Computed values

We ran DD-PBE0 on HSE06 geometries on C on Si's site next to C on Si's site in beta-Si3N4 (P63/m) (charge -1, spin 1/2, about C1 symmetry, nucleus: N with 1 C at 1.47 Å and 2 Si at 1.76 to 1.78 Å, 1.47 Å from the atom with the most spin) (remark: this charge is never the stable one) and found that its a$_{iso}$(¹⁴N) is -2.90 MHz, its ¹⁴N anisotropic hyperfine constant b (A∥ = a + 2b) is 2.29 MHz, its ¹⁴N quadrupole coupling constant e²qQ/h is -3.92 MHz and its site spin magnetisation (Voronoi-cell integration) is 0.040 electrons.